First-principles data

When a thin (110)-oriented layer of ordered PdIn0.5Al0.5 (thickness ≈ 9 Å, Zn substituted for the outermost Al) is calculated with PBEsol, the WF is 4.68 eV.
When the (110) surface of BaMg3 (Fm-3m) (22.0 Å thick) is calculated with r2SCAN+SOC, the WF is 2.56 eV.
When the (100) surface of TiIr2Ga (I4/mmm) (4.1 Å thick) is calculated with BLYP, the WF is 3.87 eV.
When the (110) surface of CaLaCuGa (F-43m) (7.7 Å film) is calculated with LDA, the WF is 3.42 eV.
When a 2D slab of PtTa2S6 (C2/m) (2 layers thick) is calculated with rVV10, the WF is 5.67 eV.
We ran vdW-DF3-opt1 on the (100) surface of Cu2SiTe3 (Imm2) (6.3 Å thick) and found that its WF is 5.21 eV.
We ran mBEEF on the (110) surface of Ti3NSe (Cmcm) (6.1 Å film) and found that its WF is 3.67 eV.
When the (110) surface of V4Mo5 (C2/m) (14.9 Å thick) is calculated with HSE06, the WF is 3.99 eV.
We ran r2SCAN+SOC on the (110) surface of VPt4 (I4/m) (13.0 Å film) and found that its WF is 5.08 eV.
When the (11-20) surface of Sr2Ni3 (P-3m1) (8.1 Å thick) is calculated with SG4, the WF is 2.72 eV.
When the (100) surface of CaRuGa2 (Pnma) (11.0 Å thick) is calculated with PBEsol, the WF is 4.10 eV.
When a thin (100)-oriented layer of PdCu3 (thickness ≈ 7 Å, Zn substituted for the outermost Cu) is calculated with r2SCAN, the WF is 4.51 eV.
We ran HISS on a thin (001)-oriented layer of TaV5W6 (t_film ≈ 13 Å, surface ∥ parent {110}_cubic) and found that its WF is 5.08 eV.
We ran r2SCAN on a thin (101)-oriented layer of Fe2Co4CGe2 (t_film ≈ 12 Å, surface ∥ parent {111}_cubic, outermost Co → Rh) (remark: doubtful) and found that its WF is 4.58 eV.
We ran PBEsol on the (001) surface of rock-salt yttrium monoselenide (5.7 Å thick) and found that its WF is 3.05 eV.
We ran HSE06 on the (10-10) surface of Sc2Rh4ZnSn (R-3m) (3.8 Å thick) and found that its WF is 3.88 eV.